Calculations on tetragonal SiS2 (space group I-42d) with PET-OMAD-S (machine-learned potential) yield a lowest optical phonon at the zone centre (negative if imaginary) of 112.5 cm⁻¹.
With r2SCAN, we obtain for lithium tetrathioantimonate (Li3SbS4) (space group No. 215) a lowest optical phonon at the zone centre (negative if imaginary) of 125.9 cm⁻¹, a mean electronic relative permittivity of 4.171, a long-wavelength refractive index (mean over directions) of 2.042 and a birefringence (extraordinary less ordinary index) of 0.000.
With MACE-MPA-0 (machine-learned potential), we obtain for delafossite LaCuO2 (space group R-3m) a lowest optical phonon at the zone centre (negative if imaginary) of 112.0 cm⁻¹.
Calculations on BiMgCaBr (space group No. 166) (fixed CaMgBiI cell) with PET-MAD-S 1.6+D3(BJ) (machine-learned potential) yield a lowest optical phonon at the zone centre (negative if imaginary) of 33.81 cm⁻¹.
With SG4, we obtain for LaSn (space group Cmcm) a lowest optical phonon at the zone centre (negative if imaginary) of 72.99 cm⁻¹.
Calculations on InZn3Zr2 (space group No. 25) with SevenNet-0 (machine-learned potential) yield a lowest optical phonon at the zone centre (negative if imaginary) of 59.56 cm⁻¹.
With HSE06, we obtain for Al4N3P (space group No. 8) (sheared by +1.5% between the [010] and [100] axes) a lowest optical phonon at the zone centre (negative if imaginary) of 156.0 cm⁻¹.
With LDA, we obtain for CoIrW2 (space group No. 123) a lowest optical phonon at the zone centre (negative if imaginary) of 115.8 cm⁻¹.
Calculations on SnAgF6 (space group No. 2) with r2SCAN yield a lowest optical phonon at the zone centre (negative if imaginary) of 84.40 cm⁻¹.
Calculations on Ag2GeSeTe2 (space group No. 36) with PET-MAD-S 1.6 (machine-learned potential) yield a lowest optical phonon at the zone centre (negative if imaginary) of 18.17 cm⁻¹, a mean lattice thermal conductivity at 300 K of 0.388 W/(m K) and a mean lattice thermal conductivity at 300 K with a single isotope of each element of 0.390 W/(m K).
With SevenNet-0 (machine-learned potential), we obtain for Pd5Mg (space group No. 189) (fixed RuPd5 cell) a lowest optical phonon at the zone centre (negative if imaginary) of 77.73 cm⁻¹.
Calculations on SnGe2SiO8 (space group No. 12) with r2SCAN yield a lowest optical phonon at the zone centre (negative if imaginary) of 161.0 cm⁻¹, a mean lattice thermal conductivity at 300 K of 17.94 W/(m K) and a mean lattice thermal conductivity at 300 K with a single isotope of each element of 18.47 W/(m K).
Calculations on AlRh2Li (space group No. 225) (fixed MnRh2Al cell) with PET-OMat-S (machine-learned potential) yield a lowest optical phonon at the zone centre (negative if imaginary) of 147.1 cm⁻¹.
Calculations on MgIr2Sn2 (space group P-3m1) (-0.75% biaxial strain in the (11-20) plane) with r2SCAN yield a lowest optical phonon at the zone centre (negative if imaginary) of 76.34 cm⁻¹.
With PBEsol, we obtain for AlGa2B2N5 (space group No. 160) a lowest optical phonon at the zone centre (negative if imaginary) of 94.21 cm⁻¹.
With r2SCAN, we obtain for w-aluminium nitride (-3.6% isotropic strain within the (10-10) plane) a lowest optical phonon at the zone centre (negative if imaginary) of 248.6 cm⁻¹, a mean lattice thermal conductivity at 300 K of 403.5 W/(m K), a lattice thermal conductivity across the c axis at 300 K of 409.0 W/(m K), a lattice thermal conductivity along the c axis at 300 K of 392.6 W/(m K) and a mean lattice thermal conductivity at 300 K with a single isotope of each element of 404.1 W/(m K). In the lab, unstrained AlN (P63mc) shows a thermal conductivity of 180 W/(m K) (substrate ceramic), a thermal conductivity of 285 W/(m K) (300 K) and a thermal conductivity of 170 W/(m K) (packaging ceramic).
Calculations on ottemannite (ditin trisulfide) (space group No. 62) ([010] axis strained uniaxially by +0.5%) with PBEsol0 yield a lowest optical phonon at the zone centre (negative if imaginary) of 31.12 cm⁻¹.
With PBEsol, we obtain for In2Cu (space group No. 123) a lowest optical phonon at the zone centre (negative if imaginary) of 66.03 cm⁻¹.
With HSE06+D3(BJ), we obtain for Sr2SnI6 (space group C2/m) (+3% biaxial strain in the (001) plane) a lowest optical phonon at the zone centre (negative if imaginary) of 16.39 cm⁻¹.
With r2SCAN, we obtain for Al3N2As (space group No. 156) a lowest optical phonon at the zone centre (negative if imaginary) of 55.58 cm⁻¹.
With PBEsol, we obtain for InPdZr (space group No. 63) a lowest optical phonon at the zone centre (negative if imaginary) of 52.80 cm⁻¹.
Calculations on AgIr2Cd3 (space group No. 123) with r2SCAN yield a lowest optical phonon at the zone centre (negative if imaginary) of 74.17 cm⁻¹.
Calculations on AlSc2YN4 (space group No. 166) with r2SCAN yield a lowest optical phonon at the zone centre (negative if imaginary) of 136.4 cm⁻¹.
With r²SCAN+D3(BJ), we obtain for elemental sulfur (S) (space group No. 12) a lowest optical phonon at the zone centre (negative if imaginary) of -58.05 cm⁻¹.